## monoclinic Zr3ScY2N6 (No. 12)
DFT (r2SCAN) results
E_form: -2.00 eV atom⁻¹

## CsBe2GaCl6 (C2/c)
r²SCAN+rVV10 results
E_form: -1.61 eV atom⁻¹

## tetragonal CuIrZr4 (No. 97)
DFT (r2SCAN) results
E_form: -0.43 eV atom⁻¹

## FeNiRuGe (F-43m)
DFT (r2SCAN) results
E_form: -0.12 eV atom⁻¹

## Y2ScSi2 (Immm)
DFT (r2SCAN) results
E_form: -0.78 eV atom⁻¹

## monoclinic NiSnS2O8 (No. 12)
r²SCAN+U results
E_form: -1.52 eV atom⁻¹

## orthorhombic Ga3Ag5 (No. 25)
DFT (r2SCAN) results
E_form: 0.04 eV atom⁻¹

## triclinic C17H15NO3 (No. 2)
r²SCAN+rVV10 results
E_form: -0.15 eV atom⁻¹

## Sc2H (Pna21)
DFT (r2SCAN) results
E_form: -0.36 eV atom⁻¹

## YScMo2C3 (Cm)
DFT (r2SCAN) results
E_form: -0.43 eV atom⁻¹

## tetragonal ZnRhNiZr (No. 119)
DFT (r2SCAN) results
E_form: -0.59 eV atom⁻¹

## monoclinic CdH2Se2O8 (No. 14)
DFT (r2SCAN) results
E_form: -0.86 eV atom⁻¹

## orthorhombic Zn2Nd (No. 74)
DFT (r2SCAN) results
E_form: -0.41 eV atom⁻¹

## orthorhombic Al5Pd6Hf (No. 71)
DFT (r2SCAN) results
E_form: -0.83 eV atom⁻¹

## rhombohedral CrMn3LiO8 (No. 160)
r²SCAN+U results
E_form: -2.02 eV atom⁻¹

## triclinic Nb12Li11O36 (No. 1)
DFT (r2SCAN) results
E_form: -2.75 eV atom⁻¹

## orthorhombic RhY2B6 (No. 55)
DFT (r2SCAN) results
E_form: -0.68 eV atom⁻¹

## NiIr (Pmmn)
DFT (r2SCAN) results
E_form: 0.04 eV atom⁻¹

## hexagonal Eu4OCl6 (No. 186)
r²SCAN+rVV10 results
E_form: -2.92 eV atom⁻¹

## Ba2Cu6P3 (P-62m)
DFT (r2SCAN) results
E_form: -0.53 eV atom⁻¹

## orthorhombic MnLuCsO3 (No. 63)
r²SCAN+U results
E_form: -2.58 eV atom⁻¹

## orthorhombic PaAgCaS4 (No. 74)
r²SCAN+rVV10 results
E_form: -1.59 eV atom⁻¹

## monoclinic Ta3PrO9 (No. 11)
DFT (r2SCAN) results
E_form: -3.29 eV atom⁻¹

## orthorhombic Mg2CuNaF8 (No. 65)
DFT (r2SCAN) results
E_form: -2.96 eV atom⁻¹

## orthorhombic AlPdY (No. 62)
DFT (r2SCAN) results
E_form: -0.92 eV atom⁻¹

## hexagonal PtMn3 (No. 194)
DFT (r2SCAN) results
E_form: -0.46 eV atom⁻¹

## monoclinic NpCe2Tl3Se6 (No. 12)
r²SCAN+rVV10 results
E_form: -1.51 eV atom⁻¹

## rhombohedral PtPd2Ba (No. 166)
DFT (r2SCAN) results
E_form: -0.55 eV atom⁻¹

## BaRuOF4 (Pbcm)
DFT (r2SCAN) results
E_form: -2.81 eV atom⁻¹

## Mg6AgAl (I4/mmm)
DFT (r2SCAN) results
E_form: -0.02 eV atom⁻¹

## triclinic Sn8PtPd2 (No. 2)
DFT (r2SCAN) results
E_form: -0.19 eV atom⁻¹

## triclinic C4H10Sb (No. 2)
r²SCAN+rVV10 results
E_form: -0.10 eV atom⁻¹